* isolated Re adatom on the clean (001) surface of tetragonal β-Mo$_2$N-type W$_2$N: transition-state theory on r²SCAN+rVV10 with rev-vdW-DF2's prefactor (remark: this method missed its lab check on barriers; the adatom is only metastable, as it can enter the surface; the adatom is metastable, as it's lower once it enters or rearranges the surface; functionals disagree on its spin; the slab's magnetism may be an artefact; the surface is metastable, as it has a lower form) rate per path of hopping in the easiest direction (25 °C) 5.9e-11 s⁻¹, rate per path of hopping in the easiest direction (100 °C) 1.8e-06 s⁻¹, rate per path of hopping in the easiest direction (250 °C) 0.24 s⁻¹, rate per path of hopping in the easiest direction (400 °C) 170 s⁻¹
* one adsorbed Si atom on the bare (110) surface of InP: transition-state theory on rev-vdW-DF2 with r²SCAN+rVV10's prefactor (remark: the same calculation in r2SCAN+rVV10 missed its lab check on barriers; a lower route may have been missed; the adatom is metastable, as it's lower once it enters or rearranges the surface) rate per path of hopping in the easiest direction (25 °C) 200000 s⁻¹, rate per path of hopping in the easiest direction (100 °C) 6.5e+06 s⁻¹, rate per path of hopping in the easiest direction (250 °C) 3.3e+08 s⁻¹, rate per path of hopping in the easiest direction (400 °C) 3e+09 s⁻¹
* a single Co adatom on Cu(100) with W in a quarter of its top layer: transition-state theory on r²SCAN+rVV10 with PBEsol's prefactor (remark: not checked against measurements; the adatom is metastable, as it's lower once it enters or rearranges the surface; the adatom is partly embedded, or the surface buckles under it; the added element's arrangement is assumed) rate per path of hopping in the easiest direction (25 °C) 5600 s⁻¹, rate per path of hopping in the easiest direction (100 °C) 340000 s⁻¹, rate per path of hopping in the easiest direction (250 °C) 3.6e+07 s⁻¹, rate per path of hopping in the easiest direction (400 °C) 4.8e+08 s⁻¹
* a single B adatom on bare ZrN(100): transition-state theory on rev-vdW-DF2 with r²SCAN+rVV10's prefactor (remark: the same calculation in r2SCAN+rVV10 missed its lab check on barriers; the program warned about an electronic state) rate per path of hopping in the easiest direction (25 °C) 4.9e-24 s⁻¹, rate per path of hopping in the easiest direction (100 °C) 9.7e-17 s⁻¹, rate per path of hopping in the easiest direction (250 °C) 2e-08 s⁻¹, rate per path of hopping in the easiest direction (400 °C) 0.00085 s⁻¹
* Al adatom on single-layer 1T-HfS$_2$: transition-state theory on rev-vdW-DF2 with r²SCAN+rVV10's prefactor (remark: the same calculation in r2SCAN+rVV10 missed its lab check on barriers; only a scale, as the barrier is under 3 kT) rate per path of hopping in the easiest direction (400 °C) 2.6e+11 s⁻¹
* single bismuth adatom on bare WC(0001) ending in W: transition-state theory on r²SCAN+rVV10 (remark: this method missed its lab check on barriers) rate per path of hopping in the easiest direction (25 °C) 79000 s⁻¹, rate per path of hopping in the easiest direction (100 °C) 2.2e+06 s⁻¹, rate per path of hopping in the easiest direction (250 °C) 9.7e+07 s⁻¹, rate per path of hopping in the easiest direction (400 °C) 8e+08 s⁻¹
* Hf/Al(111) (single adatom): transition-state theory on PBEsol with r²SCAN+rVV10's prefactor (remark: the same calculation in r2SCAN+rVV10 missed its lab check on barriers) rate per path of hopping in the easiest direction (25 °C) 2.5e+10 s⁻¹, rate per path of hopping in the easiest direction (100 °C) 5.4e+10 s⁻¹
* Na/Ni(100) (single adatom): transition-state theory on r²SCAN+rVV10 with RPBE's prefactor (remark: this method missed its lab check on barriers; only a scale, as the barrier is under 3 kT) rate per path of hopping in the easiest direction (25 °C) 1.3e+11 s⁻¹, rate per path of hopping in the easiest direction (100 °C) 2.1e+11 s⁻¹, rate per path of hopping in the easiest direction (250 °C) 3.9e+11 s⁻¹, rate per path of hopping in the easiest direction (400 °C) 5.5e+11 s⁻¹
* Al/Zr(0001) (single adatom): transition-state theory on r²SCAN+rVV10 with PBEsol's prefactor (remark: this method missed its lab check on barriers; the slab's magnetism may be an artefact) rate per path of hopping in the easiest direction (25 °C) 8.9e+09 s⁻¹, rate per path of hopping in the easiest direction (100 °C) 3e+10 s⁻¹, rate per path of hopping in the easiest direction (250 °C) 1.2e+11 s⁻¹
* isolated Co(ads) on biaxially strained Pt(111) (ε = −3%, compressive): transition-state theory on PBEsol with r²SCAN+rVV10's prefactor (remark: not checked against measurements) rate per path of hopping in the easiest direction (25 °C) 8.4e+08 s⁻¹, rate per path of hopping in the easiest direction (100 °C) 4.2e+09 s⁻¹, rate per path of hopping in the easiest direction (250 °C) 2.6e+10 s⁻¹, rate per path of hopping in the easiest direction (400 °C) 7.3e+10 s⁻¹
* a single Sb adatom on Si(111), with one H on each top Si atom: transition-state theory on PBEsol (remark: the same calculation in r2SCAN+rVV10 missed its lab check on barriers; it has partly or wholly broken a bond of the surface; the prefactor is assumed, and may be tenfold off) rate per path of hopping in the easiest direction (25 °C) 4.8e-08 s⁻¹, rate per path of hopping in the easiest direction (100 °C) 0.00066 s⁻¹, rate per path of hopping in the easiest direction (250 °C) 37 s⁻¹, rate per path of hopping in the easiest direction (400 °C) 17000 s⁻¹
* Pb/Rh(111) (single adatom): transition-state theory on RPBE with PBEsol's prefactor (remark: the same calculation in r2SCAN+rVV10 missed its lab check on barriers; only a scale, as the barrier is under 3 kT) rate per path of hopping in the easiest direction (25 °C) 5e+10 s⁻¹, rate per path of hopping in the easiest direction (100 °C) 9e+10 s⁻¹, rate per path of hopping in the easiest direction (250 °C) 1.7e+11 s⁻¹, rate per path of hopping in the easiest direction (400 °C) 2.5e+11 s⁻¹
* single Co adatom on Ta(110) with Au in a quarter of its top layer: transition-state theory on r²SCAN+rVV10 (remark: not checked against measurements; the added element's arrangement is assumed) rate per path of hopping in the easiest direction (25 °C) 0.020 s⁻¹, rate per path of hopping in the easiest direction (100 °C) 15 s⁻¹, rate per path of hopping in the easiest direction (250 °C) 28000 s⁻¹, rate per path of hopping in the easiest direction (400 °C) 1.8e+06 s⁻¹
* a single Ag adatom on bare NiAl(110): transition-state theory on RPBE with r²SCAN+rVV10's prefactor (remark: the same calculation in r2SCAN+rVV10 missed its lab check on barriers) rate per path of hopping in the easiest direction (25 °C) 1.8e+08 s⁻¹, rate per path of hopping in the easiest direction (100 °C) 1.1e+09 s⁻¹, rate per path of hopping in the easiest direction (250 °C) 9e+09 s⁻¹, rate per path of hopping in the easiest direction (400 °C) 2.9e+10 s⁻¹
* Rh/Zn(0001) (single adatom): transition-state theory on RPBE (remark: the same calculation in r2SCAN+rVV10 missed its lab check on barriers; the adatom is partly embedded, or the surface buckles under it; the prefactor is assumed, and may be tenfold off) rate per path of hopping in the easiest direction (25 °C) 56000 s⁻¹, rate per path of hopping in the easiest direction (100 °C) 2.9e+06 s⁻¹, rate per path of hopping in the easiest direction (250 °C) 2.8e+08 s⁻¹, rate per path of hopping in the easiest direction (400 °C) 3.8e+09 s⁻¹
* a single S adatom on Ti(0001): transition-state theory on RPBE (remark: the same calculation in r2SCAN+rVV10 missed its lab check on barriers; the prefactor is assumed, and may be tenfold off) rate per path of hopping in the easiest direction (25 °C) 1e+10 s⁻¹, rate per path of hopping in the easiest direction (100 °C) 4.6e+10 s⁻¹, rate per path of hopping in the easiest direction (250 °C) 2.8e+11 s⁻¹
* isolated Ru(ads) on biaxially strained Ag(111) (ε = −3%, compressive): transition-state theory on r²SCAN+rVV10 (remark: not checked against measurements; only a scale, as the barrier is under 3 kT) rate per path of hopping in the easiest direction (25 °C) 8.1e+11 s⁻¹, rate per path of hopping in the easiest direction (100 °C) 9.3e+11 s⁻¹, rate per path of hopping in the easiest direction (250 °C) 1.1e+12 s⁻¹, rate per path of hopping in the easiest direction (400 °C) 1.2e+12 s⁻¹
* a single Ag adatom on bare GaAs(110): transition-state theory on rev-vdW-DF2 with r²SCAN+rVV10's prefactor (remark: the same calculation in r2SCAN+rVV10 missed its lab check on barriers; the prefactor is assumed, and may be tenfold off) rate per path of hopping in the easiest direction (25 °C) 2.7e+09 s⁻¹, rate per path of hopping in the easiest direction (100 °C) 9.4e+09 s⁻¹, rate per path of hopping in the easiest direction (250 °C) 3.9e+10 s⁻¹
* isolated Ti atom on a WS$_2$ monolayer under 1.5% in-plane biaxial tensile strain: transition-state theory on rev-vdW-DF2 with r²SCAN+rVV10's prefactor (remark: the same calculation in r2SCAN+rVV10 missed its lab check on barriers; a closer site of lower spin may have been missed) rate per path of hopping in the easiest direction (25 °C) 820 s⁻¹, rate per path of hopping in the easiest direction (100 °C) 93000 s⁻¹, rate per path of hopping in the easiest direction (250 °C) 2e+07 s⁻¹, rate per path of hopping in the easiest direction (400 °C) 4.1e+08 s⁻¹
* Cl/Ir(100) (single adatom): transition-state theory on PBEsol with r²SCAN+rVV10's prefactor (remark: the same calculation in r2SCAN+rVV10 missed its lab check on barriers) rate per path of hopping in the easiest direction (25 °C) 1.6e+10 s⁻¹, rate per path of hopping in the easiest direction (100 °C) 5.5e+10 s⁻¹, rate per path of hopping in the easiest direction (250 °C) 2.2e+11 s⁻¹